MnNi4Y (F-43m), substitutional strontium on the yttrium site, 1 in 4
functional: vdW-DF-cx
D(E) averaged from about 0.4 eV below to about 0.4 eV above EF: 0.877 states/eV per atom
DOS spin polarization near EF: -35.56 %
net μ_spin per cell: 22.52 μ_B
largest on-site spin moment: 3.857 μ_B

CGa2Mo2 (P63/mmc), substitutional tin on the gallium site, 1 in 16
functional: BEEF-vdW
D(E) averaged from about 0.4 eV below to about 0.4 eV above EF: 0.436 states/eV per atom

Ba8AuN2 (C2/m), Sr substituting for Ba (6-fold site), 12.5% Sr
functional: r²SCAN
D(E) averaged from about 0.4 eV below to about 0.4 eV above EF: 0.812 states/eV per atom

AlBaGeHgZn (C2)
functional: BLYP
D(E) averaged from about 0.4 eV below to about 0.4 eV above EF: 0.312 states/eV per atom

Nb5Si3 (I4/mcm)
functional: HSE
D(E) averaged from about 0.4 eV below to about 0.4 eV above EF: 0.332 states/eV per atom

MnFeAl4 (P4/mmm), Cu substituting for Mn, 1 in 4
functional: MS-B86bl
D(E) averaged from about 0.4 eV below to about 0.4 eV above EF: 0.254 states/eV per atom
DOS spin polarization near EF: -33.39 %
net μ_spin per cell: 2.432 μ_B
largest on-site spin moment: 1.165 μ_B

Co2La2Si (R-3m), neutral lanthanum vacancy, 35-atom cell
functional: GGA-PBEsol
D(E) averaged from about 0.4 eV below to about 0.4 eV above EF: 1.050 states/eV per atom

LaTiO3 (P-1), neutral La interstitial, 30-atom cell
functional: rev-vdW-DF2
D(E) averaged from about 0.4 eV below to about 0.4 eV above EF: 0.361 states/eV per atom

Ca2Ga2SrZn2 (R-3m)
functional: GGA-PBEsol
remark: doubtful
D(E) averaged from about 0.4 eV below to about 0.4 eV above EF: 0.442 states/eV per atom

AlGaLa (P63/mmc)
functional: HSE12s
D(E) averaged from about 0.4 eV below to about 0.4 eV above EF: 0.471 states/eV per atom

Cd3LaMgSr3 (I4/mmm)
functional: r²SCAN
D(E) averaged from about 0.4 eV below to about 0.4 eV above EF: 0.789 states/eV per atom
formation energy referenced to the P4/mmm phases of Sr3Mg4La and Sr3Cd4La: 0.657 meV atom⁻¹

Au4In3SbSn2 (P3m1)
functional: optB88-vdW
D(E) averaged from about 0.4 eV below to about 0.4 eV above EF: 0.384 states/eV per atom

Au3Sb2Sn (I4/mmm)
functional: GGA-PBEsol
D(E) averaged from about 0.4 eV below to about 0.4 eV above EF: 0.433 states/eV per atom

Ba2Br2Cu3O4 (Fmmm), substitutional gallium on the copper site (site 1 of 2), 1 in 9
functional: GGA-PBEsol
D(E) averaged from about 0.4 eV below to about 0.4 eV above EF: 0.183 states/eV per atom
DOS spin polarization near EF: 22.74 %
net μ_spin per cell: 1.734 μ_B
largest on-site spin moment: 0.500 μ_B

Au2PdZn5 (C2/m), substitutional indium on the palladium site, 1 in 4
functional: N12
D(E) averaged from about 0.4 eV below to about 0.4 eV above EF: 0.234 states/eV per atom

AuBBa2Pd6 (R-3m), substitutional cobalt on the palladium site, 1 in 24
functional: GGA-PBEsol
D(E) averaged from about 0.4 eV below to about 0.4 eV above EF: 0.358 states/eV per atom
DOS spin polarization near EF: -23.38 %
net μ_spin per cell: 1.136 μ_B
largest on-site spin moment: 1.273 μ_B

MgV2O4 (I41/amd), Co substituting for V, 1 in 8
functional: HSE
D(E) averaged from about 0.4 eV below to about 0.4 eV above EF: 0.004 states/eV per atom
net μ_spin per cell: 0.000 μ_B
largest on-site spin moment: 2.664 μ_B

Pd2Ti (I4/mmm), substitutional lutetium on the palladium site, 1 in 18
functional: GGA-PBEsol
D(E) averaged from about 0.4 eV below to about 0.4 eV above EF: 0.606 states/eV per atom

Cu3La2PdSn4 (C222)
functional: GGA-PBEsol
D(E) averaged from about 0.4 eV below to about 0.4 eV above EF: 0.442 states/eV per atom

CaLaSe2 (I41/amd)
functional: LDA
D(E) averaged from about 0.4 eV below to about 0.4 eV above EF: 0.341 states/eV per atom

AlCo2Si2 (P-3m1), substitutional lithium on the cobalt site, 1 in 12
functional: HSE
D(E) averaged from about 0.4 eV below to about 0.4 eV above EF: 0.195 states/eV per atom

Y6CoSn2 (P31m)
functional: OFR2
D(E) averaged from about 0.4 eV below to about 0.4 eV above EF: 1.225 states/eV per atom

MoS5SeTa2 (Cm)
functional: rev-vdW-DF2
D(E) averaged from about 0.4 eV below to about 0.4 eV above EF: 0.583 states/eV per atom

Al4Ir2NiRu (P4mm)
functional: r²SCAN
D(E) averaged from about 0.4 eV below to about 0.4 eV above EF: 0.238 states/eV per atom